Crystal; Symmetry; System; Functional; Remark; Ionization potential [eV]; observed
cubic barium difluoride; -; (110)-oriented surface, 4.3 Å thin film; r2SCAN meta-GGA; -; 7.2; -
Pt3 S4 Se1 Te1; -; neutral Se-on-S antisite defect (site 2 of 2) in a sheet, calculated in a cell of 36 atoms; rev-vdW-DF2; doubtful; 5.4; -
rhombohedral dibismuth tritelluride; R-3m; ultrathin sheet, N = 2 layers; rev-vdW-DF2; -; 5.2; Bi2Te3 (R-3m): ionisation energy = 5.3 eV (photoemission threshold)
Bi3SbS6; Cmc21; (110) surface, 8.5 Å film; WC; -; 5.3; -
Ba1 Ge1 Mg1; P213; (110)-oriented surface, 15.3 Å thin film; r2SCAN meta-GGA; -; 2.5; -
Co1 H3 Lu1; Cmcm; (100)-oriented surface, 3.5 Å thin film; r2SCAN+rVV10; -; 2.8; -
Cd1 S3 Zn2; Cc; (010)-oriented surface, 17.6 Å thin film; r2SCAN meta-GGA; -; 6.2; -
Ga4 N1 P3; P3m1; (11-20)-oriented surface, 3.7 Å thin film; r2SCAN meta-GGA; -; 6.0; -
Al1 Ga1 In1 P3; Cc; (010)-oriented surface, 17.8 Å thin film; HISS; -; 6.1; -
Ba1 Sb2 Th1; R-3m; (11-20)-oriented surface, 9.2 Å thin film; r2SCAN meta-GGA; -; 3.8; -
copper antimony disulphide; C2/c; (110)-oriented surface, 4.9 Å thin film; GGA-PBEsol; -; 4.9; CuSbS2 (Pnma): ionisation energy = 4.98 eV (surface cleaned in vacuo, no thermal treatment, Sb- and S-rich surface, XPS)
Pb4 S2 Se1 Te1; R-3m; (10-10)-oriented surface, 5.0 Å thin film; r2SCAN+rVV10; -; 5.0; -
cadmium monoxide; P63/mmc; (10-10)-oriented surface, 10.0 Å thin film; DFT-LDA; -; 5.5; -
rhombohedral barium bismuth oxide; -; (11-20)-oriented surface, 6.2 Å thin film; r2SCAN+rVV10; -; 5.5; -
kermesite (antimony oxysulfide); -; ultrathin sheet, N = 2 layers; r2SCAN meta-GGA; -; 5.5; -
Ca1 H1 P1 Zn1; P63mc; (11-20)-oriented surface, 9.9 Å thin film; HISS; -; 4.8; -
In2Ga3As2Sb3; Imm2; (100) surface, 8.6 Å film; HISS; -; 5.1; -
ZrSHCl; R3m; sheet, 2 layers; DFT-LDA; doubtful; 6.9; -
ditin trioxide; R-3; ultrathin sheet, 1-layer; sX-LDA; -; 6.1; -
Cd2 Mg1 Se3; P-3m1; (11-20)-oriented surface, 7.9 Å thin film; MS2; -; 5.2; -
Al1 P1 Se3; R3; ultrathin sheet, 1-layer; HSE06+D3(BJ); doubtful; 4.9; -
chalcopyrite zinc tin nitride; -; (110)-oriented surface, 8.4 Å thin film; HSE12; -; 6.2; -
Al1 As1 Ga1 Sb1; Pmc21; (110)-oriented surface, 14.4 Å thin film; GGA-PBEsol; -; 4.9; -
As2 Ga3 In1 N2; R3m; (11-20)-oriented surface, 3.6 Å thin film; HSE06 hybrid DFT; -; 5.9; -
Cs2 F6 Ir1 K1; Fm-3m; (110)-oriented surface, 9.6 Å thin film; GGA-PBEsol; -; 3.8; -
Ba1 Cu1 Sb1; P63/mmc; (11-20)-oriented surface, 4.5 Å thin film; N12-SX; -; 3.5; -
In1 Se3 Y1; P21/m; (010)-oriented surface, 14.5 Å thin film; r2SCAN meta-GGA; -; 5.7; -
tin(IV) oxide; Fd-3m; (001)-oriented surface, 11.2 Å thin film; DFT-LDA; -; 6.7; SnO2 (P42/mnm): ionisation energy = 8.6 eV
Al2 Ga2 N1 P3; P3m1; (11-20)-oriented surface, 7.3 Å thin film; HSE12; -; 6.1; -
In3 P1 Sb2; Cm; (010)-oriented surface, 6.7 Å thin film; WC; -; 4.6; -
As1 Li2 S4 Tl1; I-42m; (100)-oriented surface, 9.9 Å thin film; r2SCAN+SOC; -; 6.2; -
α-ZrI2; P21/m; sheet, 1 layer; rVV10; -; 4.3; -